First-principles data

rev-vdW-DF2 gives SiH3SiH2SiH2 adsorbed on Si-terminated NiSi2(111) (remark: some starts fell apart, so it may be short-lived) a shortest bond from adsorbate Si to surface Si of 2.35 Å, a d(Si–H) in the adsorbate of 1.50 Å and a longest Si-Si bond length in the adsorbate of 2.36 Å.
r2SCAN + Boltzmann transport with a constant mean free path predicts that Ti6O (P-31m) (r2SCAN structure) (remark: this method missed its lab check; the mean Hall coefficient's sign depends on the scattering that is assumed; the bands' parts of the mean Hall coefficient nearly cancel, so unequal scattering could change even its sign; so anisotropic that a polycrystal's value can lie far from the mean) has an ordinary RH (B ∥ a, B → 0, 295 K) of -1.02 ×10⁻¹⁰ m³/C, a low-field ordinary Hall coeff. (295 K, B ∥ c, n-type negative) of 3.32 ×10⁻¹⁰ m³/C and an ordinary RH at 295 K (low-field limit, directional average, negative if electron-like) of 0.423 ×10⁻¹⁰ m³/C.
PBEsol + Boltzmann transport predicts that Al/Cu-terminated C2/m CuAl(100) with a flat, clean surface (primitive surface cell, cell with β = 125°) (remark: the same calculation in r2SCAN missed its lab check on pure metals) has a 1 - p (0 for a specular surface) of 0.300, a (ρ_film − ρ0)·t/2 for a thick film with two identical surfaces, averaged over current directions of 6.03 μΩ cm nm, a thickness-normalised excess resistivity Δρ·d for one surface of a thick film, current in the [010] direction of 4.68 μΩ cm nm, a thickness-normalised excess resistivity Δρ·d for one surface of a thick film, current in the [001] direction of 7.37 μΩ cm nm, a pre-relaxation diffuseness 1 - p of electron scattering (0 if perfectly specular) of 0.268 and a resistivity increase due to surface scattering times film thickness, per surface, for thick films with specularity set to zero of 20.13 μΩ cm nm.
LDA gives cerium-doped HfO2 in the polar Pca2_1 phase, Ce on 25% of cation sites (stress-free, one quasi-random Hf24Ce8O64 cell) a direction-averaged clamped-strain static permittivity of 27.4, a static k value along the long a-axis at fixed strain of 23.3, a static relative permittivity εr along the b axis at constant strain of 27.9 and a static k value along the polar c axis at fixed strain of 31.2.
r2SCAN+rVV10//rev-vdW-DF2 predicts that the reaction CH4* → CH3* + H* on Rh(111) precovered with 6.0 CH3 per nm² (1.01 nm² cell) (remark: not checked against measurements; the search may have missed a lower arrangement of the layer; the slab's lower magnetic state isn't used) has a reaction energy with each species adsorbed separately of 0.08 eV.
r2SCAN+rVV10 gives a shorted capacitor of tetragonal (P4mm) KNbO3 (001) between NbO2-ended SrNbO3(001) electrodes (17 cation planes thick, ending in KO, cubic perovskite SrNbO3 strained to fit the film, abrupt single-domain model, polarity named as it started, planes counted from the interface that the polarization points away from) (remark: not checked against measurements; the film lost most of its polarization as it relaxed) an out-of-plane polar cation–anion displacement δz in cation plane 1 of 0.19 Å, an out-of-plane polar cation–anion displacement δz in cation plane 2 of 0.19 Å, an out-of-plane polar cation–anion displacement δz in cation plane 3 of 0.11 Å, an out-of-plane polar cation–anion displacement δz in cation plane 4 of 0.16 Å, an out-of-plane polar cation–anion displacement δz in cation plane 5 of 0.09 Å and an out-of-plane polar cation–anion displacement δz in cation plane 6 of 0.13 Å.
LDA on r2SCAN+rVV10 geometries gives a missing Ga atom at the 180° domain boundary on (10-10) in wurtzite-phase GaN (the zigzag inversion boundary IDB*, charge -3, one defect per 99 Å² of wall, wall moving held flat) (remark: not checked against measurements; uncorrected for its images' field, which can attract the wall) an easier-direction activation barrier for a domain-wall step across the defect of 2.055 eV, a migration barrier for the domain-wall step through the defect, harder direction of 3.022 eV, an Ea for domain-wall motion past the defect (overall, easy direction) of 4.151 eV and an overall energy barrier for the domain wall to pass the defect, harder direction of 4.213 eV.
optB88-vdW//r2SCAN+rVV10 predicts that the reaction N-H* + BCl3 → N-BCl2* + HCl on amorphous Si3N4 with 4.3 NH2 and 4.3 NH per 100 Å² of surface (1.16 nm² cell) (remark: not checked against measurements; its edge-sharing tetrahedra may be unusually reactive; one patch of a glass that a learned potential made; the adsorbed by-product has given its proton to another atom; the slab has a lower form) has a reaction energy from the separated reactants to the adsorbed products of -1.47 eV and an E_des of the gaseous product of 0.84 eV.
ωB97M-V//PBE0-D3(BJ) predicts that the gas-phase reaction Sr(NEtMe)2 → SrH(NEtMe) + MeN=CHMe (remark: not checked against measurements; the saddle lies below the separated products) has a Δ‡H at 298 K (one step) of 82.3 kJ/mol, a ΔG^‡ for one step at 298 K, 1 bar of 79 kJ/mol, a ΔG^‡ for one step at 500 K, 1 bar of 77 kJ/mol and a ΔG^‡ for one step at 700 K, 1 bar of 75 kJ/mol.
rev-vdW-DF2 predicts that Al(N(CH3)2)Cl2 adsorbed on Al/Ir-terminated IrAl(110) has a longest Al-Cl bond length in the adsorbate of 2.31 Å.
ωB97M-V//ωB97X-D3(BJ) predicts that the reaction POBr2(g) → PBr2(g) + O(g) (remark: not checked against measurements) has a BDE at 0 K of 4.81 eV.
In experiments on Nb1 O1 (Pm-3m), the formation enthalpy is -419.9 kJ/mol (298 K). optB88-vdW//rev-vdW-DF2 predicts that Nb1 O1 (Pm-3m) (remark: not checked against measurements; has imaginary modes) has an enthalpy of formation of -2.24 eV/atom.
HSE06 (partly with r2SCAN force constants) + T-matrix and Boltzmann transport predicts that substitutional Pt (Pt_C) in C (Fd-3m) (charge +1, 1 unpaired electron, no free-carrier scattering, 1e20 defects/cm³) (remark: the same calculation in r2SCAN missed its lab check on dopants that give free carriers; leaves out scattering by the defect's spin or reorientation; rough, as its electronic state depends on the k-points; the force constants are rough) has an average defect scattering rate of 4 THz phonons from mass contrast alone of 30 ns⁻¹, an average defect scattering rate of 6 THz phonons from mass contrast alone of 1600 ns⁻¹, an average defect scattering rate of 8 THz phonons from mass contrast alone of 230 ns⁻¹, an average defect scattering rate of 12 THz phonons from mass contrast alone of 76 ns⁻¹, an average defect scattering rate of 16 THz phonons from mass contrast alone of 55 ns⁻¹ and an average defect scattering rate of 24 THz phonons from mass contrast alone of 75 ns⁻¹.
r2SCAN+rVV10 predicts that a parallel bilayer of boron phosphide on WS2 sliding from AbA Bc to AbA Ca stacking (sites lettered from the bottom, anions in capitals, strained to a common lattice) (remark: not checked against measurements; only one of the two stackings is stable, so it can't switch) has a change in the electrostatic potential jump, upper minus lower vacuum of -22.0 mV and a switchable vertical polarization in 2D (half the absolute difference in areal dipole density between the two states) of 0.097 pC/m.
HSE06+rVV10 on r2SCAN+rVV10 geometries gives one Pd atom on free-standing monolayer 1H-MoTe2 with one Mo vacancy (remark: not checked against measurements; leaving the opening costs more) an activation energy for penetration of the sheet from its lowest-energy site of 3.05 eV.
r2SCAN-D4/SMD//B3LYP-D4 predicts that aqueous-phase scission of the silicon–nitrogen bond in Si(OH)3-N(CH3)2 (a molecular model for SiCN) by HF (3 further explicit waters, etchant at 1 mol/L, associative path) (remark: this method missed its lab check) has a ΔG of the reactant complex vs. separated reactants (25 °C) of -27.5 kJ/mol, a Gibbs energy of activation Δ‡G for TS1 measured from the isolated reactants (formation of the Si-F bond, 25 °C) of -13.7 kJ/mol, a Gibbs free energy of the intermediate (adduct) relative to the separated reactants at 25 °C of -55.7 kJ/mol, a ΔG(TS2, Si–N cleavage + H transfer) vs. separated reactants at 25 °C of -40.4 kJ/mol and a ΔG of the product complex vs. separated reactants (25 °C) of -85.3 kJ/mol.